Computed values

compound & space group & case & theory & nearest-neighbour distance of O in the bulk, charge state 0 [Å] & Löwdin charge of O in the bulk, charge state 0 [e] & bulk defect relaxation volume (q = 0) [Å³] \\
\hline
boron arsenide (BAs) & F$\bar{4}$3m & O_i at the B-terminated core of the 30° Shockley partial, Burgers vector 1/6⟨112⟩, line along ⟨110⟩, glide plane (111), core structure: glide set, with its core atoms paired along the line, one defect per 13.5 Å of line & DFT (r2SCAN) & 1.38 & -0.59 & 12.5 \\
zinc sulphide (ZnS) & F$\bar{4}$3m & substitutional O on the S site at the Zn-core 30° Shockley partial, Burgers vector 1/6⟨112⟩, line along ⟨110⟩, glide plane (111), core structure: glide set, unreconstructed, one defect per 15.2 Å of line & DFT (r2SCAN) & 2.05 & -1.24 & -19.0 \\
GaN & P63mc & interstitial O at the threading edge (a-type) dislocation, Burgers vector 1/3⟨11-20⟩, line along [0001], glide plane (1-100), core structure: 5/7 ring, one defect per 10.4 Å of line & DFT (r2SCAN) & 1.46 & -0.46 & 10.5 \\